DFT results

formula	system	method	remark	result
missing O atom near the interface of amorphous HfO2 with amorphous InGaZn4O7	1.8 Å into the amorphous InGaZn4O7 from interface 1, total charge +1, reaction: H in the O vacancy → the vacancy + H on a nearby anion	HSE06 + transition-state theory with a kT/h prefactor	one path at one site in one model; more than one step, with one saddle converged; not checked against measurements	log10 of the ZPE-corrected forward rate constant in s⁻¹ at 125 °C -2.3; log10 of the ZPE-corrected forward rate constant in s⁻¹ at 400 °C 4.1
near-interface Si dangling-bond defect (two Ge neighbors, one Si neighbor) in HfO2/SiO2/strained Si0.75Ge0.25(001) (lattice-matched in plane to Si)	0.6 Å into the Si0.75Ge0.25 from interface 4, the lower (001) face of Si0.75Ge0.25 against SiO2, total charge 0, reaction: Si• + HF → Si-F + H	RPBE + transition-state theory with a kT/h prefactor	one path at one site in one model; a route with other bond changes is lower; the released atom ends up bonded, not free; not checked against measurements	log10 of the ZPE-corrected forward rate constant in s⁻¹ at 125 °C -2.9; log10 of the ZPE-corrected forward rate constant in s⁻¹ at 400 °C 3.8; log10 k_r (s⁻¹, ZPE-corrected, T = 125 °C) -5.2; log10 k_r (s⁻¹, ZPE-corrected, T = 400 °C) 2.4
Si-centred dangling bond with C₃ back-bonds near the nitrogen-incorporated SiO2/4H-SiC polar-face interfaces	0.7 Å into the 4H-SiC from interface 1, the Si face, (0001), of 4H-SiC against nitrided SiO2, total charge +1, reaction: Si-H + H on an anion → bare Si + H2	HSE06 + transition-state theory with a kT/h prefactor	one path at one site in one model; this method missed its lab check	log10 of the ZPE-corrected forward rate constant in s⁻¹ at 125 °C 0.2; log10 of the ZPE-corrected forward rate constant in s⁻¹ at 400 °C 5.6
a Si dangling bond (backed by three Si) near the interface of Si2N2O on Si(001)	1.0 Å into the Si from interface 2, total charge 0, reaction: Si• + H2 → Si-H + H	LC-ωPBE + transition-state theory with a kT/h prefactor	one path at one site in one model; the released atom ends up bonded, not free; an end point may not be fully relaxed; the same calculation in HSE06 missed its lab check	log10 of the ZPE-corrected forward rate constant in s⁻¹ at 125 °C 4.4; log10 of the ZPE-corrected forward rate constant in s⁻¹ at 400 °C 8.1
normal O site near the interface of an amorphous HfO2 film on amorphous In2O3	0.5 Å into the amorphous In2O3 from interface 2, total charge +1, reaction: O-H → H on another O, sought towards the channel's middle	HISS + transition-state theory with a kT/h prefactor	one path at one site in one model; not checked against measurements	log10 of the ZPE-corrected forward rate constant in s⁻¹ at 125 °C 8.6; log10 of the ZPE-corrected forward rate constant in s⁻¹ at 400 °C 10.6
an O vacancy near the interface of amorphous SiO2 on amorphous InGaZnO4 (model 2)	2.3 Å into the amorphous InGaZnO4 from interface 1, total charge +2, reaction: H in the O vacancy + H on a nearby anion → the vacancy + H2	r²SCAN + transition-state theory with a kT/h prefactor	one path at one site in one model; an end point may not be fully relaxed; may include a change elsewhere in the stack; the reactants have a lower arrangement; not checked against measurements	log10 of the ZPE-corrected forward rate constant in s⁻¹ at 125 °C 2.1; log10 of the ZPE-corrected forward rate constant in s⁻¹ at 400 °C 6.8
O vacancy near the o-Hf0.5Zr0.5O2(100)/a-SiO2 interface	0.7 Å into the orthorhombic Hf0.5Zr0.5O2 from interface 1, total charge +2, reaction: H in the O vacancy + H on a nearby anion → the vacancy + H2	HISS + transition-state theory with a kT/h prefactor	one path at one site in one model; not checked against measurements	log10 of the ZPE-corrected forward rate constant in s⁻¹ at 125 °C -1.5; log10 of the ZPE-corrected forward rate constant in s⁻¹ at 400 °C 4.6; log10 k_r (s⁻¹, ZPE-corrected, T = 125 °C) 9.9; log10 k_r (s⁻¹, ZPE-corrected, T = 400 °C) 11.4
intact Ga–O bond near the amorphous HfO2/amorphous InGa3Zn2O8 interface	1.6 Å into the amorphous InGa3Zn2O8 from interface 2, total charge 0, reaction: among the atoms of Ga-O + H2, a step that breaks Ga-O, In-O, In-O, Hf-O, Hf-H and H-H and forms In-H, O-Hf and O-H	r²SCAN+rVV10 + transition-state theory with a kT/h prefactor	one path at one site in one model; a more direct path may be much lower; the reactants have a lower arrangement; not checked against measurements	log10 of the ZPE-corrected forward rate constant in s⁻¹ at 125 °C -1.5; log10 of the ZPE-corrected forward rate constant in s⁻¹ at 400 °C 4.6
regular Si-N bond near the interface of Si3N4 on the polar faces of GaN	1.1 Å into the amorphous Si3N4 from interface 2, the N face, (000-1), of GaN against Si3N4, total charge 0, reaction: Si-N + H2O → Si-OH + H-N	HSE06 + transition-state theory with a kT/h prefactor	one path at one site in one model; the bonds that change differ from those named; an end point may not be fully relaxed; may include a change elsewhere in the stack; a higher saddle may be missing; more than one step, with one saddle converged; not checked against measurements	log10 of the ZPE-corrected forward rate constant in s⁻¹ at 125 °C -7.0; log10 of the ZPE-corrected forward rate constant in s⁻¹ at 400 °C 1.3
an O vacancy near the interface of amorphous Al2O3 on amorphous In3GaZn2O8	1.4 Å into the amorphous Al2O3 from interface 2, total charge 0, reaction: the O vacancy + H2 → 2 H on its cations	r²SCAN+rVV10 + transition-state theory with a kT/h prefactor	one path at one site in one model; the reactants have a lower arrangement; not checked against measurements	log10 of the ZPE-corrected forward rate constant in s⁻¹ at 125 °C 5.4; log10 of the ZPE-corrected forward rate constant in s⁻¹ at 400 °C 8.7
regular Al-O bond near the interface of orthorhombic Hf0.5Zr0.5O2(100) on amorphous Al2O3	1.1 Å into the amorphous Al2O3 from interface 1, total charge 0, reaction: Al-O + H2 → Al-H + H-O	RPBE + transition-state theory with a kT/h prefactor	one path at one site in one model; an end point may not be fully relaxed; not checked against measurements	log10 of the ZPE-corrected forward rate constant in s⁻¹ at 125 °C 5.4; log10 of the ZPE-corrected forward rate constant in s⁻¹ at 400 °C 8.7; log10 k_r (s⁻¹, ZPE-corrected, T = 125 °C) 10.8; log10 k_r (s⁻¹, ZPE-corrected, T = 400 °C) 11.9
O vacancy near the interface of SiO2 on Si-strained Si0.75Ge0.25(001)	0.9 Å into the Si0.75Ge0.25 from interface 1, total charge +1, reaction: Si-H-Si → Si-Si + H on a nearby anion	r²SCAN + transition-state theory with a kT/h prefactor	one path at one site in one model; not checked against measurements	log10 of the ZPE-corrected forward rate constant in s⁻¹ at 125 °C -9.2; log10 of the ZPE-corrected forward rate constant in s⁻¹ at 400 °C 0.1; log10 k_r (s⁻¹, ZPE-corrected, T = 125 °C) 3.5; log10 k_r (s⁻¹, ZPE-corrected, T = 400 °C) 7.6
near-interface dangling-bond defect on a Si atom bonded to three O atoms, in SiO2 on (110) silicon (model 2)	3.5 Å into the amorphous SiO2 from interface 1, total charge 0, reaction: Si• + H2 → Si-H + H	LC-ωPBE + transition-state theory with a kT/h prefactor	one path at one site in one model; the same calculation in HSE06 missed its lab check	log10 of the ZPE-corrected forward rate constant in s⁻¹ at 125 °C 5.3; log10 of the ZPE-corrected forward rate constant in s⁻¹ at 400 °C 8.6; log10 k_r (s⁻¹, ZPE-corrected, T = 125 °C) 8.8; log10 k_r (s⁻¹, ZPE-corrected, T = 400 °C) 10.7
threefold-coordinated Ga atom with one dangling bond and three N neighbours, near the interface between Al2O3 and Al0.25Ga0.75N(0001)	0.9 Å into the Al0.25Ga0.75N from interface 1, the Ga face, (0001), of Al0.25Ga0.75N against Al2O3, total charge 0, reaction: Ga• + HF → Ga-F + H	HSE06 + transition-state theory with a kT/h prefactor	one path at one site in one model; the released atom ends up bonded, not free; the reactants have a lower arrangement; not checked against measurements	log10 of the ZPE-corrected forward rate constant in s⁻¹ at 125 °C 4.2; log10 of the ZPE-corrected forward rate constant in s⁻¹ at 400 °C 8.0
missing O atom near the interface of amorphous Al2O3 with amorphous InGaZnO4	2.4 Å into the amorphous InGaZnO4 from interface 1, total charge +1, reaction: H in the O vacancy → the vacancy + H on a nearby anion	HISS + transition-state theory with a kT/h prefactor	one path at one site in one model; the reactants have a lower arrangement; not checked against measurements	log10 of the ZPE-corrected forward rate constant in s⁻¹ at 125 °C -5.5; log10 of the ZPE-corrected forward rate constant in s⁻¹ at 400 °C 2.3
an O vacancy near the interface of HfO2/SiO2 on Si(110)	0.5 Å into the amorphous SiO2 from interface 1, the upper (110) face of Si against SiO2, total charge 0, reaction: Si-Si + H2 → Si-H + H-Si	r²SCAN+rVV10 + transition-state theory with a kT/h prefactor	one path at one site in one model; not checked against measurements	log10 of the ZPE-corrected forward rate constant in s⁻¹ at 125 °C -1.2; log10 of the ZPE-corrected forward rate constant in s⁻¹ at 400 °C 4.8; log10 k_r (s⁻¹, ZPE-corrected, T = 125 °C) -9.7; log10 k_r (s⁻¹, ZPE-corrected, T = 400 °C) -0.2
threefold-coordinated Si atom with one dangling bond and three N neighbours, near the interface between Si3N4 and the polar faces of Al0.25Ga0.75N	5.1 Å into the amorphous Si3N4 from interface 2, the N face, (000-1), of Al0.25Ga0.75N against Si3N4, total charge 0, reaction: Si• + H2 → Si-H + H	r²SCAN+rVV10 + transition-state theory with a kT/h prefactor	one path at one site in one model; not checked against measurements	log10 of the ZPE-corrected forward rate constant in s⁻¹ at 125 °C 9.5; log10 of the ZPE-corrected forward rate constant in s⁻¹ at 400 °C 11.1
missing O atom near the interface of amorphous Al2O3 with amorphous InGa3Zn2O8	1.1 Å into the amorphous InGa3Zn2O8 from interface 1, total charge 0, reaction: the O vacancy + H2 → 2 H on its cations	RPBE + transition-state theory with a kT/h prefactor	one path at one site in one model; not checked against measurements	log10 of the ZPE-corrected forward rate constant in s⁻¹ at 125 °C 7.3; log10 of the ZPE-corrected forward rate constant in s⁻¹ at 400 °C 9.8; log10 k_r (s⁻¹, ZPE-corrected, T = 125 °C) 2.0; log10 k_r (s⁻¹, ZPE-corrected, T = 400 °C) 6.7
near-interface Ge dangling-bond defect backed by one Ge and two Si at SiO2 on relaxed Si0.25Ge0.75(001)	0.9 Å into the Si0.25Ge0.75 from interface 1, total charge 0, reaction: Ge-H → bare Ge + H in a nearby bond	RPBE + transition-state theory with a kT/h prefactor	one path at one site in one model; the same calculation in HSE06 missed its lab check	log10 of the ZPE-corrected forward rate constant in s⁻¹ at 125 °C -10.5; log10 of the ZPE-corrected forward rate constant in s⁻¹ at 400 °C -0.7
silicon dangling bond back-bonded to three oxygen atoms near the interface of SiO2 with Si0.5Ge0.5(001) coherently strained to Si	3.6 Å into the amorphous SiO2 from interface 2, total charge 0, reaction: Si• + H2 → Si-H + H	RPBE + transition-state theory with a kT/h prefactor	one path at one site in one model; the same calculation in HSE06 missed its lab check	log10 of the ZPE-corrected forward rate constant in s⁻¹ at 125 °C 7.5; log10 of the ZPE-corrected forward rate constant in s⁻¹ at 400 °C 9.9
N dangling bond bonded to three Ga in the Al2O3/GaN(0001) interfacial region	1.1 Å into the GaN from interface 2, the N face, (000-1), of GaN against Al2O3, total charge +1, reaction: among the atoms of N-H + H on an anion, a step that breaks N-H and O-H and forms N-H, Al-O and O-H	HSE06 + transition-state theory with a kT/h prefactor	one path at one site in one model; a more direct path may be much lower; the reactants have a lower arrangement; not checked against measurements	log10 of the ZPE-corrected forward rate constant in s⁻¹ at 125 °C 3.6; log10 of the ZPE-corrected forward rate constant in s⁻¹ at 400 °C 7.6
intact Al–O bond near the amorphous Al2O3/amorphous InGaZn4O7 interface	2.9 Å into the amorphous Al2O3 from interface 1, total charge 0, reaction: Al-O + H2O → Al-OH + H-O	r²SCAN + transition-state theory with a kT/h prefactor	one path at one site in one model; the bonds that change differ from those named; more than one step, with one saddle converged; not checked against measurements	log10 of the ZPE-corrected forward rate constant in s⁻¹ at 125 °C -2.4; log10 of the ZPE-corrected forward rate constant in s⁻¹ at 400 °C 4.1; log10 k_r (s⁻¹, ZPE-corrected, T = 125 °C) 2.9; log10 k_r (s⁻¹, ZPE-corrected, T = 400 °C) 7.2
an N dangling bond (backed by two Si) near the interface of Si3N4 on Si(001)	0.1 Å into the Si from interface 2, total charge +1, reaction: N-H → bare N + H in a nearby bond	r²SCAN + transition-state theory with a kT/h prefactor	one path at one site in one model; a carrier stays in the bands, so the reacting atoms have another charge; not checked against measurements	log10 of the ZPE-corrected forward rate constant in s⁻¹ at 125 °C -16.4; log10 of the ZPE-corrected forward rate constant in s⁻¹ at 400 °C -4.2
an O vacancy near the interface of amorphous HfO2 on amorphous InGaZnO4	0.0 Å into the amorphous HfO2 from interface 1, total charge +2, reaction: H in the O vacancy + H on a nearby anion → the vacancy + H2	HISS + transition-state theory with a kT/h prefactor	one path at one site in one model; may include a change elsewhere in the stack; not checked against measurements	log10 of the ZPE-corrected forward rate constant in s⁻¹ at 125 °C -7.2; log10 of the ZPE-corrected forward rate constant in s⁻¹ at 400 °C 1.3